Relaxed structures from a DFT study of Li on Ga's site at the perfect basal screw dislocation in GaN (P63mc)

They can include metastable forms and reference structures, such as a clean host or a free molecule. Learned potentials proposed many of the starting structures, and made any amorphous part.

The defect in the perfect supercell (Ga287LiN288, charge +2, net moment 2 μB), relaxed in r2SCAN:
576
Lattice="16.5425 -15.5511 0 16.5425 15.5511 0 0 0 12.7345" pbc="T T T"
N 18.383 -13.489 0
Ga 14.702 -12.959 0.004
N 14.704 -11.007 0.002
N 20.227 -11.006 0.001
Ga 12.864 -10.368 0.002
Ga 18.382 -10.381 0.001
N 12.867 -8.416 0.002
N 18.383 -8.424 0.002
N 23.898 -8.417 0.002
Ga 9.192 -7.778 0.002
Ga 14.705 -7.779 0.002
Ga 20.22 -7.78 0.002
N 9.191 -5.824 0.001
N 14.706 -5.826 0.001
N 20.22 -5.827 0.002
N 25.735 -5.825 0.002
Ga 7.353 -5.186 0.001
Ga 12.868 -5.187 0.001
Ga 18.382 -5.187 0.001
Ga 23.896 -5.187 0.001
N 7.352 -3.232 0.001
N 12.869 -3.234 0.001
N 18.382 -3.235 0.002
N 23.896 -3.234 0.002
N 29.409 -3.234 0.003
Ga 3.678 -2.588 0.001
Ga 9.192 -2.595 0.002
Ga 14.707 -2.595 0.002
Ga 20.221 -2.595 0.002
Ga 25.734 -2.595 0.003
N 9.192 -0.641 0.001
N 14.707 -0.642 0.001
N 20.22 -0.642 0.002
N 25.732 -0.642 0.002
N 31.24 -0.641 0.004
Li 1.843 -0.034 0.024
Ga 7.354 -0.002 0
Ga 12.869 -0.003 0.001
Ga 18.382 -0.003 0.001
Ga 23.894 -0.003 0.002
Ga 29.403 -0.001 0.003
N 18.382 1.95 0.002
N 7.356 1.95 0.001
N 12.869 1.95 0.001
N 23.895 1.95 0.002
N 29.408 1.952 0.003
Ga 3.688 2.577 0.001
Ga 9.195 2.59 0.002
Ga 14.707 2.589 0.002
Ga 20.221 2.588 0.002
Ga 25.732 2.59 0.003
N 9.194 4.542 0.001
N 14.707 4.542 0.001
N 20.221 4.541 0.002
N 25.733 4.543 0.002
Ga 7.357 5.182 0.001
Ga 12.869 5.18 0.001
Ga 18.382 5.179 0.001
Ga 23.895 5.181 0.001
N 12.868 7.134 0.002
N 18.382 7.132 0.002
N 23.896 7.134 0.002
Ga 9.194 7.773 0.002
Ga 14.706 7.769 0.002
Ga 20.221 7.769 0.002
N 14.705 9.723 0.002
N 20.22 9.724 0.001
Ga 12.867 10.364 0.002
Ga 18.382 10.36 0.002
N 18.382 12.318 0.003
Ga 14.704 12.956 0.004
N 15.617 -13.598 1.597
Ga 17.458 -12.975 1.601
N 11.947 -11.008 1.594
N 17.46 -11.007 1.597
Ga 15.62 -10.371 1.594
Ga 21.144 -10.37 1.596
N 10.11 -8.416 1.594
N 15.625 -8.418 1.594
N 21.14 -8.418 1.593
Ga 11.948 -7.777 1.594
Ga 17.464 -7.78 1.593
Ga 22.98 -7.778 1.594
N 6.435 -5.825 1.592
N 11.949 -5.825 1.593
N 17.463 -5.827 1.593
N 22.977 -5.826 1.594
Ga 10.111 -5.186 1.592
Ga 15.625 -5.187 1.593
Ga 21.139 -5.187 1.593
Ga 26.653 -5.187 1.593
N 4.596 -3.238 1.596
N 10.111 -3.233 1.593
N 15.626 -3.234 1.593
N 21.139 -3.234 1.594
N 26.653 -3.233 1.594
Ga 6.433 -2.594 1.593
Ga 11.95 -2.595 1.593
Ga 17.464 -2.595 1.594
Ga 22.977 -2.595 1.594
Ga 28.49 -2.595 1.595
N 6.443 -0.641 1.598
N 11.949 -0.642 1.592
N 17.464 -0.642 1.593
N 22.977 -0.642 1.594
N 28.487 -0.641 1.595
Ga 4.592 0.003 1.595
Ga 10.112 -0.002 1.592
Ga 15.626 -0.003 1.592
Ga 21.138 -0.003 1.593
Ga 26.648 -0.002 1.594
Ga 32.167 0.001 1.591
N 15.626 1.95 1.593
N 21.139 1.95 1.594
N 4.603 1.954 1.598
N 10.113 1.95 1.593
N 26.651 1.951 1.594
Ga 6.441 2.591 1.595
Ga 11.951 2.589 1.594
Ga 17.464 2.588 1.594
Ga 22.977 2.589 1.594
Ga 28.488 2.592 1.595
N 6.438 4.543 1.594
N 11.95 4.542 1.593
N 17.464 4.541 1.593
N 22.977 4.542 1.594
Ga 10.113 5.182 1.592
Ga 15.626 5.18 1.593
Ga 21.139 5.18 1.593
Ga 26.651 5.182 1.593
N 10.112 7.134 1.594
N 15.626 7.133 1.594
N 21.139 7.133 1.594
Ga 11.95 7.773 1.594
Ga 17.464 7.769 1.594
Ga 22.977 7.772 1.594
N 11.949 9.726 1.594
N 17.463 9.724 1.593
Ga 15.625 10.36 1.592
Ga 21.138 10.36 1.593
N 15.622 12.312 1.592
Ga 17.462 12.966 1.596
N 0.866 -0.671 1.683
N 18.384 -13.598 3.192
Ga 14.701 -12.961 3.19
N 14.703 -11.008 3.187
N 20.221 -11.007 3.186
Ga 12.865 -10.369 3.186
Ga 18.384 -10.371 3.188
N 12.867 -8.416 3.186
N 18.382 -8.418 3.185
N 23.898 -8.416 3.186
Ga 9.192 -7.778 3.186
Ga 14.705 -7.778 3.187
Ga 20.221 -7.779 3.186
N 9.191 -5.824 3.185
N 14.706 -5.826 3.185
N 20.22 -5.826 3.185
N 25.735 -5.825 3.186
Ga 7.354 -5.187 3.184
Ga 12.868 -5.186 3.184
Ga 18.382 -5.187 3.184
Ga 23.896 -5.187 3.185
N 7.353 -3.233 3.184
N 12.868 -3.234 3.185
N 18.382 -3.235 3.185
N 23.896 -3.234 3.186
N 29.411 -3.233 3.186
Ga 3.679 -2.595 3.186
Ga 9.193 -2.595 3.185
Ga 14.707 -2.595 3.185
Ga 20.22 -2.595 3.186
Ga 25.734 -2.595 3.187
N 3.681 -0.64 3.189
N 9.194 -0.642 3.185
N 14.707 -0.642 3.185
N 20.22 -0.642 3.185
N 25.733 -0.642 3.186
N 31.236 -0.641 3.192
Ga 1.844 0.002 3.178
Ga 7.358 0.001 3.19
Ga 12.869 -0.002 3.184
Ga 18.382 -0.003 3.185
Ga 23.894 -0.002 3.185
Ga 29.4 0.001 3.185
N 18.383 1.95 3.185
N 23.895 1.95 3.186
N 7.358 1.952 3.187
N 12.869 1.95 3.185
N 29.406 1.952 3.187
Ga 3.68 2.592 3.187
Ga 9.196 2.591 3.186
Ga 14.707 2.589 3.186
Ga 20.221 2.589 3.186
Ga 25.733 2.59 3.186
N 9.194 4.543 3.185
N 14.707 4.542 3.185
N 20.22 4.542 3.185
N 25.734 4.543 3.186
Ga 7.357 5.182 3.185
Ga 12.869 5.181 3.184
Ga 18.382 5.18 3.185
Ga 23.895 5.181 3.185
N 12.869 7.134 3.186
N 18.382 7.133 3.186
N 23.896 7.134 3.185
Ga 9.193 7.773 3.186
Ga 14.707 7.771 3.186
Ga 20.221 7.77 3.186
N 14.707 9.726 3.186
N 20.221 9.723 3.185
Ga 12.868 10.364 3.185
Ga 18.384 10.36 3.184
N 18.385 12.312 3.187
Ga 14.707 12.957 3.185
N 15.624 -13.601 4.778
Ga 17.462 -12.96 4.78
N 11.947 -11.008 4.778
N 17.462 -11.008 4.778
Ga 15.624 -10.369 4.777
Ga 21.142 -10.368 4.777
N 10.11 -8.416 4.777
N 15.625 -8.417 4.777
N 21.14 -8.416 4.777
Ga 11.948 -7.778 4.778
Ga 17.462 -7.778 4.778
Ga 22.979 -7.777 4.778
N 6.435 -5.825 4.776
N 11.949 -5.825 4.777
N 17.463 -5.826 4.777
N 22.978 -5.825 4.777
Ga 10.111 -5.186 4.776
Ga 15.625 -5.187 4.776
Ga 21.14 -5.187 4.777
Ga 26.654 -5.187 4.777
N 4.598 -3.234 4.777
N 10.111 -3.233 4.776
N 15.625 -3.234 4.777
N 21.139 -3.234 4.777
N 26.654 -3.233 4.778
Ga 6.436 -2.594 4.777
Ga 11.95 -2.595 4.777
Ga 17.463 -2.595 4.777
Ga 22.977 -2.595 4.778
Ga 28.492 -2.595 4.779
N 0.921 -0.641 4.787
N 6.438 -0.641 4.777
N 11.95 -0.642 4.776
N 17.463 -0.642 4.777
N 22.977 -0.642 4.778
N 28.49 -0.642 4.78
Ga 4.602 0 4.777
Ga 10.114 -0.002 4.777
Ga 15.626 -0.003 4.776
Ga 21.138 -0.003 4.777
Ga 26.65 -0.001 4.777
Ga 32.167 -0.002 4.776
N 15.626 1.95 4.777
N 21.139 1.95 4.777
N 4.599 1.952 4.777
N 10.113 1.951 4.777
N 26.651 1.95 4.778
Ga 6.438 2.592 4.778
Ga 11.952 2.59 4.777
Ga 17.464 2.589 4.778
Ga 22.977 2.589 4.778
Ga 28.488 2.591 4.78
N 6.437 4.544 4.777
N 11.951 4.543 4.777
N 17.464 4.542 4.777
N 22.977 4.542 4.777
Ga 10.113 5.182 4.776
Ga 15.626 5.18 4.776
Ga 21.139 5.18 4.777
Ga 26.652 5.182 4.777
N 10.112 7.135 4.777
N 15.626 7.134 4.777
N 21.14 7.133 4.777
Ga 11.95 7.773 4.778
Ga 17.464 7.771 4.778
Ga 22.978 7.772 4.778
N 11.95 9.727 4.777
N 17.463 9.726 4.777
Ga 15.626 10.365 4.776
Ga 21.14 10.363 4.776
N 15.626 12.319 4.777
Ga 17.464 12.956 4.776
N 18.385 -13.598 6.369
Ga 14.704 -12.961 6.37
N 14.705 -11.009 6.369
N 20.221 -11.007 6.368
Ga 12.866 -10.369 6.369
Ga 18.383 -10.368 6.368
N 12.868 -8.416 6.369
N 18.383 -8.416 6.369
N 23.898 -8.416 6.369
Ga 9.192 -7.778 6.37
Ga 14.705 -7.777 6.37
Ga 20.221 -7.777 6.369
N 9.192 -5.825 6.368
N 14.706 -5.825 6.369
N 20.221 -5.825 6.369
N 25.735 -5.824 6.369
Ga 7.354 -5.187 6.368
Ga 12.868 -5.186 6.368
Ga 18.382 -5.187 6.368
Ga 23.897 -5.186 6.368
N 7.355 -3.233 6.368
N 12.868 -3.233 6.369
N 18.382 -3.234 6.369
N 23.897 -3.233 6.37
N 29.412 -3.233 6.37
Ga 3.68 -2.595 6.369
Ga 9.194 -2.594 6.369
Ga 14.707 -2.595 6.369
Ga 20.22 -2.595 6.37
Ga 25.735 -2.595 6.37
N 3.682 -0.641 6.368
N 9.194 -0.641 6.368
N 14.707 -0.642 6.368
N 20.22 -0.642 6.369
N 25.734 -0.642 6.37
N 31.249 -0.641 6.37
Ga 1.851 0.004 6.367
Ga 7.358 -0.001 6.367
Ga 12.87 -0.002 6.367
Ga 18.382 -0.003 6.368
Ga 23.895 -0.002 6.369
Ga 29.409 -0.001 6.369
N 18.382 1.95 6.369
N 23.895 1.95 6.37
N 7.357 1.951 6.368
N 12.87 1.95 6.369
N 29.409 1.951 6.37
Ga 3.681 2.593 6.369
Ga 9.195 2.591 6.369
Ga 14.708 2.589 6.369
Ga 20.22 2.589 6.37
Ga 25.732 2.59 6.37
N 9.194 4.543 6.368
N 14.707 4.542 6.369
N 20.22 4.542 6.369
N 25.733 4.543 6.369
Ga 7.357 5.183 6.368
Ga 12.87 5.182 6.368
Ga 18.382 5.18 6.368
Ga 23.895 5.181 6.368
N 12.869 7.135 6.369
N 18.383 7.134 6.369
N 23.896 7.134 6.369
Ga 9.194 7.774 6.37
Ga 14.707 7.773 6.37
Ga 20.221 7.772 6.369
N 14.707 9.727 6.369
N 20.221 9.726 6.368
Ga 12.868 10.365 6.369
Ga 18.383 10.363 6.368
N 18.383 12.318 6.369
Ga 14.707 12.956 6.37
N 15.625 -13.6 7.962
Ga 17.462 -12.958 7.958
N 11.947 -11.008 7.96
N 17.462 -11.008 7.959
Ga 15.624 -10.368 7.96
Ga 21.142 -10.367 7.958
N 10.11 -8.416 7.961
N 15.625 -8.417 7.961
N 21.14 -8.416 7.96
Ga 11.948 -7.778 7.961
Ga 17.462 -7.778 7.96
Ga 22.979 -7.777 7.961
N 6.435 -5.825 7.96
N 11.949 -5.825 7.96
N 17.463 -5.826 7.961
N 22.978 -5.825 7.961
Ga 10.111 -5.186 7.96
Ga 15.625 -5.186 7.96
Ga 21.14 -5.187 7.96
Ga 26.654 -5.186 7.961
N 4.598 -3.234 7.959
N 10.111 -3.233 7.96
N 15.625 -3.234 7.961
N 21.139 -3.234 7.961
N 26.654 -3.233 7.962
Ga 6.437 -2.595 7.96
Ga 11.95 -2.595 7.961
Ga 17.463 -2.595 7.961
Ga 22.977 -2.595 7.962
Ga 28.492 -2.595 7.962
N 0.922 -0.642 7.953
N 6.439 -0.641 7.957
N 11.95 -0.642 7.96
N 17.463 -0.642 7.96
N 22.977 -0.642 7.961
N 28.491 -0.642 7.961
Ga 4.604 0 7.956
Ga 10.114 -0.001 7.958
Ga 15.626 -0.003 7.96
Ga 21.138 -0.003 7.96
Ga 26.65 -0.001 7.961
Ga 32.168 -0.001 7.963
N 15.626 1.95 7.96
N 21.139 1.95 7.961
N 4.6 1.952 7.959
N 10.114 1.951 7.96
N 26.652 1.95 7.961
Ga 6.439 2.592 7.959
Ga 11.952 2.59 7.961
Ga 17.464 2.589 7.961
Ga 22.977 2.589 7.962
Ga 28.489 2.591 7.961
N 6.437 4.544 7.96
N 11.951 4.543 7.96
N 17.464 4.542 7.96
N 22.977 4.542 7.961
Ga 10.113 5.182 7.959
Ga 15.626 5.181 7.96
Ga 21.139 5.18 7.96
Ga 26.652 5.182 7.96
N 10.112 7.135 7.961
N 15.626 7.134 7.961
N 21.14 7.134 7.96
Ga 11.95 7.773 7.961
Ga 17.464 7.771 7.961
Ga 22.978 7.772 7.961
N 11.95 9.727 7.961
N 17.463 9.726 7.96
Ga 15.626 10.364 7.961
Ga 21.14 10.363 7.959
N 15.627 12.319 7.963
Ga 17.465 12.955 7.963
N 18.386 -13.597 9.546
Ga 18.384 -10.37 9.548
N 3.684 -0.64 9.545
N 31.24 -0.641 9.55
Ga 7.36 0.001 9.544
N 7.358 1.952 9.549
Ga 14.701 -12.959 9.55
N 14.703 -11.008 9.551
N 20.222 -11.006 9.551
Ga 12.865 -10.368 9.552
N 12.867 -8.416 9.553
N 18.383 -8.417 9.553
N 23.898 -8.416 9.552
Ga 9.192 -7.778 9.553
Ga 14.705 -7.778 9.552
Ga 20.221 -7.778 9.553
N 9.192 -5.824 9.552
N 14.706 -5.826 9.553
N 20.22 -5.826 9.553
N 25.735 -5.825 9.553
Ga 7.354 -5.187 9.551
Ga 12.868 -5.186 9.552
Ga 18.382 -5.187 9.552
Ga 23.897 -5.187 9.552
N 7.354 -3.233 9.552
N 12.868 -3.233 9.552
N 18.382 -3.234 9.553
N 23.896 -3.234 9.553
N 29.411 -3.233 9.554
Ga 3.681 -2.595 9.551
Ga 9.193 -2.595 9.553
Ga 14.707 -2.595 9.553
Ga 20.221 -2.595 9.553
Ga 25.734 -2.595 9.554
N 9.195 -0.642 9.551
N 14.707 -0.642 9.552
N 20.22 -0.642 9.553
N 25.734 -0.642 9.553
Ga 1.854 0.007 9.551
Ga 12.869 -0.002 9.552
Ga 18.382 -0.003 9.552
Ga 23.895 -0.002 9.552
Ga 29.401 0.001 9.555
N 18.382 1.95 9.553
N 23.896 1.95 9.553
N 12.869 1.95 9.552
N 29.407 1.952 9.553
Ga 3.682 2.594 9.55
Ga 9.197 2.591 9.552
Ga 14.707 2.589 9.553
Ga 20.22 2.589 9.553
Ga 25.733 2.59 9.554
N 9.194 4.543 9.552
N 14.707 4.542 9.552
N 20.22 4.542 9.552
N 25.734 4.543 9.553
Ga 7.357 5.183 9.55
Ga 12.869 5.181 9.552
Ga 18.382 5.18 9.552
Ga 23.895 5.181 9.552
N 12.869 7.135 9.553
N 18.382 7.133 9.552
N 23.896 7.134 9.553
Ga 9.194 7.774 9.553
Ga 14.707 7.771 9.553
Ga 20.221 7.769 9.553
N 14.707 9.726 9.552
N 20.221 9.723 9.551
Ga 12.868 10.364 9.553
Ga 18.384 10.358 9.552
N 18.387 12.312 9.551
Ga 14.707 12.956 9.556
N 0.86 -0.678 11.038
N 15.617 -13.597 11.143
Ga 17.459 -12.973 11.137
N 11.947 -11.008 11.144
N 17.46 -11.006 11.139
Ga 15.62 -10.37 11.143
Ga 21.144 -10.37 11.14
N 10.11 -8.416 11.145
N 15.625 -8.417 11.144
N 21.14 -8.418 11.145
Ga 11.948 -7.777 11.145
Ga 17.464 -7.78 11.145
Ga 22.98 -7.778 11.145
N 6.435 -5.825 11.144
N 11.949 -5.825 11.144
N 17.464 -5.827 11.145
N 22.977 -5.826 11.144
Ga 10.111 -5.186 11.143
Ga 15.625 -5.187 11.143
Ga 21.139 -5.187 11.144
Ga 26.653 -5.187 11.144
N 4.597 -3.238 11.14
N 10.111 -3.233 11.144
N 15.626 -3.234 11.144
N 21.139 -3.234 11.145
N 26.653 -3.233 11.145
Ga 6.434 -2.594 11.144
Ga 11.95 -2.595 11.145
Ga 17.464 -2.595 11.145
Ga 22.977 -2.595 11.145
Ga 28.49 -2.595 11.146
N 6.445 -0.641 11.136
N 11.95 -0.642 11.144
N 17.463 -0.642 11.144
N 22.977 -0.642 11.145
N 28.488 -0.641 11.146
Ga 4.595 0.004 11.139
Ga 10.113 -0.002 11.143
Ga 15.626 -0.003 11.143
Ga 21.138 -0.003 11.144
Ga 26.649 -0.002 11.145
N 15.626 1.95 11.144
N 21.139 1.95 11.145
N 4.605 1.954 11.138
N 10.113 1.95 11.144
N 26.651 1.951 11.145
Ga 6.442 2.591 11.142
Ga 11.951 2.589 11.144
Ga 17.464 2.588 11.145
Ga 22.977 2.589 11.145
Ga 28.488 2.592 11.146
N 6.438 4.543 11.143
N 11.95 4.542 11.144
N 17.464 4.541 11.144
N 22.977 4.542 11.144
Ga 10.113 5.182 11.143
Ga 15.626 5.18 11.143
Ga 21.139 5.18 11.144
Ga 26.651 5.182 11.144
N 10.112 7.134 11.144
N 15.626 7.133 11.144
N 21.14 7.133 11.144
Ga 11.95 7.773 11.145
Ga 17.464 7.769 11.145
Ga 22.978 7.772 11.145
N 11.949 9.726 11.145
N 17.464 9.725 11.145
Ga 15.624 10.359 11.145
Ga 21.139 10.36 11.143
N 15.623 12.312 11.148
Ga 17.465 12.953 11.146
Ga 32.159 0.007 11.154
N 3.786 -0.672 12.732
